[LDA] Ag4Sn (R-3m, #166): D(E) averaged from about 0.2 eV below to about 0.2 eV above EF = 0.258 states/eV per atom
[r²SCAN] Rh3W (P63/mmc, #194): D(E) averaged from about 0.2 eV below to about 0.2 eV above EF = 0.716 states/eV per atom
[LAK] AuCuPtSc (Pmmm, #47), +1.5% (001) biaxial strain: D(E) averaged from about 0.2 eV below to about 0.2 eV above EF = 0.585 states/eV per atom, average Fermi velocity = 4.401 10⁵ m/s
[SOGGA] BiO6PtTl (P312, #149), +0.8% (10-10) biaxial strain: D(E) averaged from about 0.2 eV below to about 0.2 eV above EF = 0.191 states/eV per atom, elastic strain energy = 0.768 meV/atom, half-trace of the in-plane stress tensor (compression negative) = 1.393 GPa